Simulation summary

## heavily boron-doped Si$_{3}$Ge (P-4m2) with 12.5% germanium-site substitution (1.5×10²¹ cm⁻³), ordered alloy, periodic array of neutral dopants, at the undoped r2SCAN lattice, no spin-orbit coupling
DFT-r2SCAN results
remark: not checked against measurements
energy of the conduction valley at 0.33 of the way from Γ to Z relative to the band edge (undoped host): 0.189 eV
change on doping in the energy of the conduction valley at 0.33 of the way from Γ to Z relative to the band edge: -0.026 eV

## Si3Ge (P-4m2) with As on 3.12% of the Ge sites (3.8×10²⁰ cm⁻³), ordered alloy, periodic array of neutral dopants, at the undoped r2SCAN lattice, no spin-orbit coupling
LAK on r2SCAN geometries results
remark: not checked against measurements
energy of the conduction valley at 0.33 of the way from Γ to Z relative to the band edge (undoped host): 0.156 eV
change on doping in the energy of the conduction valley at 0.33 of the way from Γ to Z relative to the band edge: 0.055 eV

## Ga-doped Si$_{3}$Ge (P-4m2, 6.25% of Ge sites substituted, 7.5×10²⁰ cm⁻³), ordered alloy, periodic array of neutral dopants, at the undoped r2SCAN lattice, no spin-orbit coupling
LAK on r2SCAN geometries results
remark: not checked against measurements
energy of the conduction valley at 0.33 of the way from Γ to Z relative to the band edge (undoped host): 0.156 eV
change on doping in the energy of the conduction valley at 0.33 of the way from Γ to Z relative to the band edge: -0.013 eV

## Sb-doped Si$_{3}$Ge (P-4m2, 0.694% of Si sites substituted, 2.5×10²⁰ cm⁻³), ordered alloy, periodic array of neutral dopants, site beside 2 Si and 2 Ge, at the undoped r2SCAN lattice, site symmetry mm2, no spin-orbit coupling
LAK on r2SCAN geometries results
remark: not checked against measurements; another form is close in energy, and other methods may prefer it
energy of the conduction valley at 0.33 of the way from Γ to Z relative to the band edge (undoped host): 0.156 eV
change on doping in the energy of the conduction valley at 0.33 of the way from Γ to Z relative to the band edge: -0.001 eV